{"compound": "Al(N(CH3)3)* dissociating to Al* + N(CH3)3* on CoAl(110) terminated by both Al and Co", "method": "optB88-vdW//rev-vdW-DF2", "remark": "this method puts whole depositions too far uphill", "reaction energy with each species adsorbed separately [eV]": 0.48}
{"compound": "the reaction SiI3N(CH3)2* → N(CH3)2* + SiI3* on Si-terminated C49-TiSi2(021) (axes a < c < b)", "method": "rev-vdW-DF2", "remark": "not checked against measurements; the surface itself rearranges; an adsorbate has partly split", "reaction energy with each species adsorbed separately [eV]": -1.14}
{"compound": "aqueous conversion of [AsO2(H3SiO4)(OH)]⁻ (tetrahedral, singlet, ligand bound by 1 O, protonated at O ×3) to [As(H3SiO4)(OH)5]⁻ (octahedral, singlet, ligand bound by 1 O, protonated at O ×3)", "system": "balanced by liquid water; ligand, in any protonation state: silicate", "method": "ωB97M-V/SMD//B3LYP-D4 with 12 explicit outer waters and a learned potential's vibrations", "remark": "not checked against measurements; unsure by about 10 kJ/mol", "ΔG° at 25 °C [kJ/mol]": 39.0}
{"compound": "the gas-phase dissociation SiOF⁺ → SiO⁺ + F", "method": "ωB97M-V//ωB97X-D3(BJ)", "remark": "not checked against measurements", "ΔE of dissociation at 0 K [eV]": 4.91}
{"compound": "gaseous MoCl3(PMe3)⁺", "system": "triplet, cation of: trichloro(trimethylphosphine)molybdenum", "method": "B2GP-PLYP-D3(BJ)//ωB97X-D3(BJ)", "remark": "the singlet is spin-contaminated, so the true gap is probably about twice this", "Eel(S = 0) − Eel(S = 1) [eV]": 0.35}
{"compound": "B diffusion into the Al/Sc-terminated Al3Sc(111) surface", "system": "1.1 boron atoms nm⁻², surface to subsurface (depth ≤ 2.15 Å), most stable site in each region", "method": "BEEF-vdW on rescaled rev-vdW-DF2 geometries", "remark": "not checked against measurements", "overall activation energy (no ZPE) [eV]": 0.74}
{"compound": "gaseous SnMe(NH2)3", "system": "name: triamido(methyl)tin", "method": "PBE0-D3(BJ)//ωB97X-D3(BJ)", "remark": "not checked against measurements; the ion is at best metastable", "electron affinity E(optimized neutral) − E(optimized anion) [eV]": -0.12, "vertical detachment energy (VDE) of the anion [eV]": 1.04}
{"compound": "gaseous GaCl(NH3)", "system": "name: amminechlorogallium", "method": "ωB97M-V//ωB97X-D3(BJ)", "E(cation//cation) − E(cation//neutral) [eV]": -0.70}
{"compound": "gas-phase reaction Te(vinyl)Cl → TeCl + vinyl", "method": "CCSD(T)//PBE0-D3(BJ)", "remark": "not checked against measurements; spin-orbit coupling is treated only roughly", "bond dissociation enthalpy at 298 K [kJ/mol]": 257.6}
{"compound": "Cu2O(100) with 5.6 bridging OH/nm² (model of native copper oxide)", "system": "full inhibitor layer of aniline (bound by aniline + OH* → C6H6N* + H2O), in-plane cell area 1.43 nm², areal density of 4.2 molecules/nm²", "method": "HSE06-D3(BJ)//r2SCAN+rVV10", "remark": "r2SCAN+rVV10 missed its lab check on layers' densities and losses", "mean ΔEr per molecule [eV]": -0.61, "ΔE_rxn for re-adsorbing the most weakly bound molecule [eV]": -0.71}
{"compound": "a-Si3N4 with 4.3 NH2/nm² and 4.3 NH/nm²", "system": "reaction [C2F3O2]* + HfCp(NMe2)3 → NMe2* + [C2F3O2]Hf(C5H5)(NMe2)2 (HfCp(NMe2)3 = (cyclopentadienyl)tris(dimethylamido)hafnium) at a full inhibitor layer of CF3COOH (bound by CF3COOH + NH2* → C2O2F3* + NH3; 3.4 per nm²), less one molecule per cell,, 1.16 nm² supercell, gas pressure 10 Pa", "method": "transition-state theory on ωB97M-V//r2SCAN+rVV10", "remark": "not checked against measurements; a higher saddle may lie on the way; an unconfirmed saddle; its edge-sharing tetrahedra may be unusually reactive; one patch of a glass that a learned potential made; the slab has a lower form; with estimated vibrations", "log10 of the site-normalised net rate (s⁻¹) at 150 °C, parallel reactions not considered": -33.4, "log10 of the site-normalised net rate (s⁻¹) at 250 °C, parallel reactions not considered": -28.2, "log10 of the site-normalised net rate (s⁻¹) at 350 °C, parallel reactions not considered": -24.7}
{"compound": "gaseous TeOCl2⁻", "system": "doublet, anion of: dichlorooxotellurium", "method": "ωB97X-D3(BJ)", "Te Hirshfeld charge [e]": 0.35, "O Hirshfeld charge [e]": -0.43, "Hirshfeld charge on each Cl atom [e]": -0.46, "Hirshfeld ρs(Te)": 0.59, "Hirshfeld ρs(O)": 0.35, "Hirshfeld atomic spin population of each Cl": 0.03}